First-principles data

GGA-PBE run on zinc-blende GaN (space group F-43m), (110) surface, 8.0 Å film (remark: doubtful: it includes the strain energy of another functional's geometry) finished: surface energy per unit area = 1.75 J/m^2
GGA-PBE run on AuSb2 (space group Pa-3), (001) surface, 13.6 Å film finished: surface energy per unit area = 0.33 J/m^2